First-principles data

* Rb₂AgPdCl₅ (space group I4mm): HSE net moment 0.00 μB/atom
* LaAl3 (space group Pm-3m): r²SCAN net moment 0.00 μB/atom
* Cd₇Sb₂ (space group R-3m): r2SCAN+rVV10 net moment 0.00 μB/atom
* Cs₃TaTe₄ (space group I-43m): r2SCAN+rVV10 net moment 0.00 μB/atom
* PbBi₂Te₂ (space group P-3m1): GGA-PBEsol net moment 0.00 μB/atom
* Ba₂MnZn₂As₂O₂ (space group I4/mmm): r²SCAN (remark: the magnetic order is undecided) net moment 0.00 μB/atom
* Rb3C6H2 (space group R-3m): r2SCAN+rVV10 net moment 0.00 μB/atom
* BaCu₂Se₂ (space group Pnma): r²SCAN net moment 0.00 μB/atom
* Pb₂ZrTiO₆ (space group R3): r²SCAN net moment 0.00 μB/atom
* K₂ZrMoO₆ (space group Fm-3m): r²SCAN net moment 0.00 μB/atom
* PtAlO₂ (space group R-3m): HSE net moment 0.00 μB/atom
* K₂GeBr₆ (space group I4/m): r2SCAN+rVV10 net moment 0.00 μB/atom
* Ni₄Zn₃Ge₅ (space group P-43m): GGA-PBEsol net moment 0.00 μB/atom
* Li₂TeO₃ (space group C2/c): r2SCAN+rVV10 net moment 0.00 μB/atom
* K₂Pb₂S₃ (space group P2/c): r²SCAN net moment 0.00 μB/atom
* NaReO₄ (space group I4₁/a): r2SCAN+rVV10 net moment 0.00 μB/atom